| Crystal | Symmetry | Functional | Remark | ω_max(Γ) [1/cm] |
|---|---|---|---|---|
| Cs₆H₂ClF₃ | Cm | SevenNet-0 (machine-learned potential) | without LO-TO splitting | 590 |